Simulation summary

formula; symmetry; case; functional; remark; result
gas-phase reaction Al(CH3O)(CH3)2 → AlH(CH3)2 + HCHO; -; -; PBE0-D3(BJ); the same calculation in ωB97M-V missed its lab check; "molar reaction enthalpy at 298 K 231.9 kJ/mol; molar reaction entropy at 298 K, 1 bar 145 J/(mol K)"
the gas-phase reaction ZrCp2(NEt2)2 → ZrCp2(NEt2) + NEt2; -; -; ωB97M-V//PBE0-D3(BJ); not checked against measurements; "ΔH_diss(298 K) of the bond 277.6 kJ/mol; reaction free energy at 298 K and 1 bar 213 kJ/mol; reaction free energy at 500 K and 1 bar 169 kJ/mol; reaction free energy at 700 K and 1 bar 125 kJ/mol"
α-cristobalite SiO2(101) with single silanols (one OH per surface Si) at 4.9 per nm²; -; "reaction O-AlCl2* + H2O + H2O → O-AlCl(OH)* + HCl + H2O (co-reactant's ligand exchange; following O-H* + AlCl3 → O-AlCl2* + HCl; the grafted Al is bonded to one O and one OH of the surface), surface supercell of 1.63 nm²"; rev-vdW-DF2//r2SCAN+rVV10; "r2SCAN+rVV10 missed its lab check on barriers; a lower path may exist; the saddle covers only part of the step"; "activation barrier relative to the adsorbed state 1.35 eV; E_TS − E(separated reactants) -0.19 eV; reverse barrier height with respect to the products in their adsorbed state 0.50 eV; overall reaction barrier, maximum energy rise from any state to a subsequent state, including product desorption 1.64 eV"
amorphous In-Ga-Zn oxide (In:Ga:Zn = 4:1:1); -; "In atom (with a share of the trapped electrons; neighbours O at 2.02, 2.14 and 2.19 Å; nearest metal Ga at 2.77 Å; 2.6 Å from the defect) at interstitial H (charge -1; as a hydroxyl; nearest metals In at 2.6 Å, In at 2.6 Å, Zn at 2.7 Å, In at 2.8 Å and In at 2.8 Å)"; HSE06 on r2SCAN geometries; "such values missed their lab check, which had only other elements; a learned potential made the glass; metals trap two of the electrons, and in HSE06 such forms are almost never as stable as charge +1"; "¹¹⁵In quadrupolar coupling constant C_Q -388 MHz; quadrupole asymmetry parameter η 0.63"
Al(CH3CH(CH2)CH3)Br2 adspecies on (110)-oriented, aluminum-terminated gamma TiAl; -; -; rev-vdW-DF2; this method missed its lab check; "adsorbate binding energy (negative = attractive) -1.96 eV; E_form using solid Al and HBr, CH4 and H2 gases as references -1.56 eV"
IO⁺ formation from gaseous HOI⁺ by neutral loss of H; -; -; ωB97M-V//ωB97X-D3(BJ); not checked against measurements; dissociation energy at 0 K 4.29 eV
Co_3 on unpassivated Si(100) p(2×2) (buckled-dimer reconstruction); -; lowest-lying isomer found, unreacted with the support; r2SCAN+rVV10; "this method missed its lab check; an atom lies within the surface; rests on an intact structure that is metastable against reacting with the surface"; "energy gain per atom on clustering of isolated adatoms (positive if clustering is favourable) 0.05 eV; adatom detachment energy (one atom, final state an isolated adatom) 0.16 eV; E_b = (E_slab + n E_atom − E_cluster/slab)/n 3.90 eV"
interstitial O at the coincidence interface of tetragonal MoSi2(110) with N-terminated TiN(111); -; solute coverage 1 atom per 0.71 nm², 4:9 coincidence cell, 0.1° rotation, TiN strained 0.9% and 0.6%; RPBE; "the same calculation in r2SCAN missed its lab check; an idealized interface, with no sites tried inside the TiN; the fracture surfaces are metastable"; Rice-Wang ΔW_sep per solute, solute retained on the cleaved MoSi2 surface (< 0 embrittling) -0.96 eV
β-Si3N4; -; -; r2SCAN; -; upper edge of the phonon spectrum (168-site supercell, LO-TO splitting neglected) 1121 1/cm
4H-SiC; P63mc, no. 186; carbon-site boron adjacent to carbon-site fluorine, 4H polytype, charge 0, on the C site with 4 Si at 1.89 Å, atom: B with 4 Si at 1.92 to 1.97 Å, part of the defect; r2SCAN ΔSCF; such values missed their lab check, which had only other elements; "B 1s BE shift referenced to the boron-on-silicon defect with charge -1 -3.13 eV; initial-state B 1s binding-energy shift with respect to the B_Si defect with charge -1 -2.82 eV; final-state contribution to the B 1s core-level shift relative to B on the Si site in charge state -1 -0.31 eV"
gas-phase dissociative ionization e⁻ + IrCp(CO)(NMe3) → IrCp(CO)⁺ + NMe3 + 2 e⁻; -; -; B2GP-PLYP-D3(BJ)//ωB97X-D3(BJ); not checked against measurements; thermodynamic threshold (T = 0 K) 8.91 eV
wurtzite AlN; -; hydrogen interstitial, N↑ − N↓ equivalent to 0 μB at q = +1 and 1 μB at q = 0, higher-lying local minimum at q = 0; HISS; "one charge is never the lowest (negative U); from an extrapolated curve; such barriers missed their lab check, and real ones can be far lower"; "classical electron capture barrier at charge +1 from the configuration coordinate diagram 0.05 eV; Marcus barrier for conduction-band electron capture by the +1 charge state 0.08 eV; non-radiative hole-capture barrier by Marcus theory, starting from charge state 0 2.29 eV"
CH3C(CH)OH adsorbed on Ru(0001); -; -; rev-vdW-DF2; -; "shortest adsorbate-to-substrate C–Ru bond distance 2.04 Å; shortest adsorbate-to-substrate O–Ru bond distance 2.29 Å; longest C-H bond length in the adsorbate 1.14 Å; r_max(C–C), adsorbate-internal bonds 1.50 Å; C-O bond length of the adsorbed species 1.45 Å; O-H bond length of the adsorbed species 0.98 Å"
the reaction SiH2Cl* → SiHCl* + H* on Si-terminated ZrSi2(021) (axes c < a < b); -; -; r2SCAN+rVV10//rev-vdW-DF2; not checked against measurements; surface reaction energy ΔE, each adsorbate in its own cell -0.39 eV
hydrolysis of the Si–N bond in the silicon nitride cluster model Si(NHSiH3)3-NH2 by water in aqueous solution; -; model with 3 extra explicit waters, reacting associatively in pure water; ωB97M-V/C-PCM//B3LYP-D4; "this method missed its lab check; in ωB97M-V/SMD it lies below a neighboring minimum, so is no barrier from that side"; relative free energy of TS2 at 25 °C (Si-N cleavage, separated reactants taken as zero) 3.6 kJ/mol
amorphous mixed oxide of indium, gallium and zinc in the atomic proportions 2:1:1; -; "O atom (bonded to 2 In, 1 Ga and 1 Zn; 3.82 Å from the defect) at interstitial H (charge -1; as a hydroxyl; nearest metals Zn at 2.1 Å, Zn at 2.3 Å, Ga at 2.3 Å, In at 2.7 Å and In at 3.0 Å)"; r2SCAN; "such values missed their lab check; a learned potential made the glass; it may ionize in a larger cell; metals trap two of the electrons, and in HSE06 such forms are almost never as stable as charge +1"; "¹⁷O quadrupole coupling constant (C_Q) 3.22 MHz; quadrupole asymmetry parameter η 0.13"